Computed values

harmonic transition-state theory on RPBE//rev-vdW-DF2 gives the reaction Si2H6* + Cl* → SiH3SiH2* + HCl* on Ni-terminated δ-Ni2Si(100) (axes b < a < c) precovered with 5.7 Cl per nm² (lateral cell area: 1.05 nm²) (remark: an adsorbed state may be short-lived; the layer rearranges into a higher form than its reference, and a lower one may exist; an adsorbate has partly split) a log10 of the backward rate constant in s⁻¹ (300 °C, per site at unit coverages) of 4.5.